Simulation summary

compound, symmetry, theory, result
Bi4CaO9, Cmc2_1, hybrid DFT (HSE06), calculated electronic band gap 1.06 eV
OsSi2 (osmium disilicide), Cmce, time-dependent r2SCAN, main EELS peak energy (TDDFT) 22.5 eV